Simulation summary

## Na2LiH2At (I4/mmm)
HSE results
remark: doubtful: it includes the strain energy of another functional's geometry
formation energy referenced to the I4/mmm phases of Na3H2At and Li3H2At: -5.223 meV per atom